formula & space group & system & method & remark & result \\
\hline
C11b Pd$_{2}$Hf & - & - & PET-OMAD-S (machine-learned potential) & without LO-TO splitting & highest-frequency Γ mode without LO–TO splitting 188 cm^-1 \\
ilmenite-type zinc metatitanate & R$\bar{3}$, No. 148 & +1.2% biaxial strain in the (11-20) plane & rigid-ion Morse (force field) & - & volume per atom 10.5 Å³/atom \\
SnSi7C8 & Pm & +4.5% shear strain between [010] and [100] & SevenNet-0 (machine-learned potential) & - & energy relative to the unstrained structure 7.651 meV/atom; shear component of the stress tensor 4.875 GPa \\
Zn$_{6}$MgO$_{7}$ & Imm2, No. 44 & +3% biaxial strain in the (001) plane & r²SCAN+D4 & - & m$_{h}$* (harmonic average over directions) 0.666 mₑ \\
In2CuSn3 & P63/mmc & - & rev-vdW-DF2 & doubtful: it includes the strain energy of another functional's geometry & E$_{f}$ 0.09 eV per atom \\
ordered Mg$_{0.25}$Cd$_{0.25}$Zn$_{0.5}$Se & Pm, No. 6 & on the lattice of MgCdZn2S4 & HSE06@PBE & - & theoretical smallest direct gap 2.676 eV \\
MgBe$_{3}$O$_{4}$ & I$\bar{4}$2m, No. 121 & -1.5% biaxial strain in the (100) plane & r2SCAN & - & volume per atom 7.8 Å³/atom \\
ZnPdBe$_{4}$ & F$\bar{4}$3m, No. 216 & on the lattice of Be4CuZn & PBEsol & - & DOS within ~0.2 eV of E$_{F}$ 0.160 states/eV per atom \\